[rev-vdW-DF2] otherwise H-covered Si(001)-2×1, band of the bend of SiH bonded to B and two Si (mixed with the rock of BH2 bonded to Ge and Si; one mode per cell) at the reacting site after the step BH3(g) → BH2* + H* (at the two atoms of one dimer (bare Si and bare Ge)), 2.4 nm² cell (remark: the product may have lower forms): harmonic wavenumber = 606 cm-1
[rev-vdW-DF2] α-cristobalite SiO2(101) surface with 4.9 single silanol groups per nm², band of the O-H stretch of OH bonded to Si (3 modes per cell) at the reacting site before the step O-H* + SiMe3Cl → O-SiMe2Cl* + CH4, cell area 1.6 nm² (remark: such values missed their lab check in r2SCAN+rVV10): harmonic wavenumber (intensity-weighted mean) = 3622 cm-1
[r2SCAN+rVV10] β-Si3N4(0001) with 6.0 OH and 6.0 NH per nm², band of the O-H stretch of hydrogen-bonded OH bonded to Si (9 modes per cell), 1.5 nm² cell (remark: such values missed their lab check in r2SCAN+rVV10): harmonic wavenumber (intensity-weighted mean) = 3610 cm-1, harmonic wavenumber with D in place of H = 2626 cm-1